DFT results

formula; theory; result
Pm-3m PdCu3(100) on P4/nmm BiOF(001); r2SCAN+rVV10; "shortest distance across 2.10 Å; interface dipole 0.689 eV"
Pb (111) [Fm-3m]/PbS (100) [Fm-3m]; r2SCAN+rVV10; "shortest distance across 3.00 Å; interface dipole 0.0811 eV"
Al (110) [Fm-3m]/Sr₃As₄ (010) [Fdd2]; r2SCAN+rVV10; "shortest distance across 2.46 Å; interface dipole 1.20 eV"
P42/mnm IrO2(100) on Pna21 CdP2(100); r2SCAN+rVV10; "shortest distance across 1.62 Å; interface dipole 1.96 eV"
Mg (10-10) [P6₃/mmc]/Ni₃Sn₄ (100) [C2/m], fit 2; r2SCAN+rVV10; shortest distance across 2.47 Å
PdAs₂ (100) [Pa-3]/BaSnO₃ (100) [Pm-3m]; r2SCAN+rVV10; "shortest distance across 1.84 Å; interface dipole 1.09 eV"
TaSi₂ (10-10) [P6₄22]/SiO₂ (001) [I-42d]; r2SCAN+rVV10; shortest distance across 1.87 Å
MgB₂ (0001) [P6/mmm]/Na₂O (111) [Fm-3m]; r2SCAN+rVV10; "shortest distance across 2.64 Å; interface dipole 2.91 eV"
Pt (111) [Fm-3m]/Na₃As (0001) [P6₃/mmc]; r2SCAN+rVV10; "shortest distance across 2.40 Å; interface dipole 3.90 eV"
NiB (110) [Cmcm]/K₃Sb (0001) [P6₃/mmc], fit 3; r2SCAN+rVV10; "shortest distance across 2.48 Å; interface dipole 2.93 eV"
W₂C (101) [Pbcn]/HfS₂ (0001) [P-3m1]; r2SCAN+rVV10; "shortest distance across 2.39 Å; interface dipole -1.08 eV"
HfSiS (001) [P4/nmm]/KErS₂ (10-14) [R-3m]; r2SCAN+rVV10; "shortest distance across 3.09 Å; interface dipole 0.295 eV"
Al (100) [Fm-3m]/BaTiO₃ (100) [Amm2]; r2SCAN+rVV10; "shortest distance across 1.87 Å; interface dipole 0.00648 eV"
TiN (100) [Fm-3m]/SrTiN₂ (001) [P4/nmm]; r2SCAN+rVV10; "shortest distance across 2.41 Å; interface dipole 1.33 eV"
Co (100) [Fm-3m]/AlN (10-10) [P6₃mc]; r2SCAN+rVV10; "shortest distance across 2.05 Å; interface dipole 0.330 eV"
Zr₅Si₃ (10-10) [P6₃/mcm]/ScPtSb (110) [F-43m]; r2SCAN+rVV10; "shortest distance across 2.74 Å; interface dipole -0.271 eV"